First-principles data

## LiMgScTe3 [No. 162]
r2SCAN+rVV10 results
volume: 25.6 Å³ per atom

## LiCo3O6 [No. 12]
DFT (r2SCAN) results
largest atomic moment: 0.78 μB
magnetisation: 0.00 T
lead of parallel spins over the best other order: -8 meV per magnetic atom

## Sc2HfO5 (110) [No. 36], against: GaAs
HSE06, as a correction to r2SCAN results
ionisation energy by HSE06: 7.28 eV
electron affinity by HSE06: 0.78 eV

## TiAs2O5 [No. 14]
hybrid DFT (HSE06) results
formation energy: -1.92 eV per atom

## K3Mo4Tc2Sb3Se3 [No. 38]
r2SCAN+rVV10 results
bulk modulus: 31 GPa

## AgAuSc2O4 [P2/m]
r2SCAN+rVV10 results
shear modulus: 43 GPa
Young's modulus: 117 GPa

## xenotime-type ScAsO4, neutral missing O atom
r2SCAN with the RPA's correction results
energy of a vacancy of O with the RPA's correction: 2.97 eV

## Zr2Si2SeS [No. 99]
DFT (r2SCAN) results
shear modulus: 76 GPa
Young's modulus: 185 GPa

## Ni5Zn4Ge2 [No. 71]
DFT (r2SCAN) results
formation energy: -0.22 eV per atom

## NaZr2PS2 [P-3m1]
DFT (r2SCAN) results
net magnetic moment: 0.00 μB per atom

## RhSiTe [Pbca], (001) surface
DFT (r2SCAN) results
remark: on (001), next to Rh
barrier to splitting adsorbed H2 in r2SCAN: 0.18 eV
transition-state energy for splitting H2 in r2SCAN: -0.04 eV
energy of H2's fragments side by side in r2SCAN: -0.07 eV

## AlHf4N3 [P63/mmc]
DFT (r2SCAN) results
formation energy: -1.54 eV per atom

## TiNb7N12 [No. 6]
DFT (r2SCAN) results
net magnetic moment: 0.00 μB per atom

## BaLa5ZnS5 [No. 129]
DFT (r2SCAN) results
bulk modulus: 67 GPa

## TmCu3I3Cl3 [No. 157]
DFT (r2SCAN) results
density: 4.75 g/cm³
energy above competing phases: 92 meV/atom

## Fe6AlSn [No. 123]
DFT (r2SCAN) results
net magnetic moment: 1.90 μB per atom

## Mg2V4B9 [No. 166]
DFT (r2SCAN) results
formation energy: -0.62 eV per atom

## Ga15BiSb16 [No. 217]
hybrid DFT (HSE06) results
computed band gap: 0.09 eV

## Sn2GeI6 [No. 70]
r2SCAN+rVV10 results
density: 4.98 g/cm³
energy above competing phases: 20 meV/atom
cohesive energy: 2.62 eV/atom

## Ca16BiSi7O31F [No. 8]
PBE0 results
density: 3.29 g/cm³
energy above competing phases: 23 meV/atom

## Li2Cr2O7 [No. 14]
hybrid DFT (HSE06) results
computed least direct gap: 3.97 eV

## Na2Mg2NiGa4Al18Ti2O41 [No. 8], He in an interstitial position
DFT (r2SCAN) results
binding energy of one added He atom: -0.32 eV
volume that one added He atom takes up: 1.3 Å³
change of the cell's net moment with one He atom added: 0.01 μB

## Cs2PdTe2 [No. 12]
r2SCAN+rVV10 results
net magnetic moment: 0.00 μB per atom

## In4SnSe2S6 [Cm], interstitial Ag
DFT (r2SCAN) results
remark: may include the filling of a band
binding energy of one added Ag atom: 0.15 eV